Calculated properties

Crystal, Space group, measured, Theory, Result
cubic BaTiO3, Pm-3m, "band gap = 3.41 eV (thermal gap from high-temperature equilibrium conductivity (above 600 C), conductivity minimum vs PO2), density = 6.02 g/cm³ (cubic)", HSE06, computed minimum direct energy gap 3.33 eV; computed E_gap with SO coupling 3.24 eV; mass density 6.16 g/cc; decomposition energy (negative if stable) 12 meV per atom
tetragonal Li2WO4, I-42d, -, r2SCAN, modulus of rigidity (G) 24 GPa; Young modulus 61 GPa
Sc2Te2Se, Imm2, -, r2SCAN+rVV10, mass density 5.00 g/cc; decomposition energy (negative if stable) 62 meV per atom; cohesive energy 4.79 eV atom⁻¹
Y2MgCd3As2Se4, Pm, -, r2SCAN+rVV10, bulk modulus K 58 GPa